At the DFT-PBE level, the Ga_In defect in indium(III) antimonide (1 out of 16) (remark: doubtful) shows a substitution energy of 0.00 eV.
At the PET-OMAD-S+D3(BJ) (machine-learned potential) level, Cl substituting for Te (6-fold site) in Sb2SeTe2 (C2/m) (1 in 12) shows a substitution energy of -0.65 eV.
At the revPBE+D3(BJ) level, the Zn_Ag defect (next to 3 Br and 3 Cl) in Ag3ClBr2 (P-3m1, #164) (1 out of 12) (remark: doubtful: it includes the strain energy of another functional's geometry) shows a substitution energy of 0.31 eV.
According to DFT-r2SCAN, the Fe_Mg defect in AlB2-type magnesium diboride (1 out of 8) (remark: doubtful: it includes the strain energy of another functional's geometry) has a substitution energy of 0.86 eV.
At the DFT-r2SCAN level, the P_Ge defect in SnGeSi6 (P-42m, #111) (1 out of 4) (remark: doubtful: it includes the strain energy of another functional's geometry) shows a substitution energy of 0.44 eV.
At the DFT-PBEsol level, the Mn_Co defect in Co2ZrSi2 (I4/mmm, #139) (1 out of 10) shows a substitution energy of 0.78 eV.
At the PBEsol+D3(BJ) level, the P_O defect (site 2 of 2) in CdZnSiO4 (I2_12_12_1, #24) (1 out of 16) (remark: doubtful: it includes the strain energy of another functional's geometry) shows a substitution energy of 5.32 eV.
At the DFT-PBEsol level, the C_As defect (next to 2 Al, 2 Ga and 2 Sc) in ScGaAl2As4 (I4/mmm, #139) (1 out of 16) shows a substitution energy of 1.66 eV.